bare W(110), surface W atom (bonded to 10 W, and to 3 C of the adsorbate; 0.1 Å above the adsorbate-free surface's top heavy atom) beside intact adsorbed acetylacetone (enol), coverage 0.88 per nm² by PBEsol ΔSCF on r2SCAN+rVV10 geometries (remark: its lab check passed, but had no case like this) => E_B(W 4f7/2) (E_F = 0, calibrated to one experimental line) 31.29 eV, ΔBE(W 4f7/2) vs. the substrate peak -0.11 eV